Simulation summary

SrB2S4 [Cccm] by PET-MAD-S 1.6 (machine-learned potential) → bulk elastic modulus 48 GPa
tetragonal NbMoHf [P4/nmm, #129] by PBEsol → bulk elastic modulus 161 GPa
H3Se2 [P1] by PET-OMAD-S+D3(BJ) (machine-learned potential) → bulk elastic modulus 13 GPa
rhombohedral TaSe₂ [R3m, #160], under 6 GPa pressure by vdW-DF-C09 → bulk elastic modulus 94 GPa; vs expt.: TaSe2 (phase not stated) at ambient pressure: bulk modulus 44 GPa
K2InH5 [P4/mmm] by LDA → bulk elastic modulus 21 GPa
orthorhombic Ga₂CaSe₂Te₂ [Cccm, #66] by PET-OMAD-S (machine-learned potential) → bulk elastic modulus 32 GPa
tetragonal In₅CdLa [P4/mmm, #123] by r²SCAN → bulk elastic modulus 49 GPa
monoclinic LuC₂ [C2/c, #15], lattice parameters set to GdC₂ values by r²SCAN → bulk elastic modulus 52 GPa